Calculated properties

Crystal, Symmetry, Case, Theory, Result
zeolitic SiO2 (IZA code LAU) under 1 bar at 243 K, -, krypton as the only adsorbate, VASP (PBE-D3), diffusion barrier 6.71 RT; decimal logarithm of the adsorption Henry coefficient in mmol·g⁻¹·bar⁻¹ 1.96
IrPa3, "Pm-3m, cubic", -, PBE, calculated band gap 0.00 eV
KLaPt4, P63mc, -, r2SCAN+rVV10, calculated band gap 0.00 eV
CuCsH2S2(010) surface, "P21/c, monoclinic", -, r2SCAN+rVV10, specific surface energy 0.15 J m-2
BaSnF6, R-3m, -, r2SCAN, calculated band gap 6.11 eV
Al3GaP4 on +2.5%-strained GaP (anion first), -, -, PBEsol, strain magnitude in the barrier 2.05 %
Al4Lu2La, "Immm, orthorhombic", -, "a learned potential, on a structure that the potential relaxed and DFT didn't", "MLIP-relaxed volume (no DFT relaxation) 23.01 Å3/atom; ΔEf with both energy and relaxation from an ML potential instead of DFT -0.447 eV per atom; energy relative to competing phases from a machine-learning potential, on a geometry optimized with the potential but not with DFT 31 meV atom⁻¹"
CoLaSi2, "Cmcm, orthorhombic", -, r2SCAN, enthalpy of formation -0.68 eV per atom